Compound; System; Method; Remark; ¹¹⁵In C_Q [MHz]; Asymmetry parameter of the nuclear quadrupole interaction
glassy InGaZnO₄; "In atom (with a share of the trapped electrons; neighbours O at 2.17, 2.19, 2.26, 2.30 and 2.31 Å; nearest metal In at 2.97 Å; 3.21 Å from the defect) at interstitial H (charge -1; as a hydroxyl; nearest metals Ga at 2.5 Å, Ga at 2.5 Å, Ga at 2.8 Å, Ga at 2.9 Å and In at 3.0 Å)"; HSE06 on r2SCAN geometries; "such values missed their lab check, which had only other elements; a learned potential made the glass; metals trap two of the electrons, and in HSE06 such forms are almost never as stable as charge +1; includes a lasting rearrangement of the glass"; 131; 0.21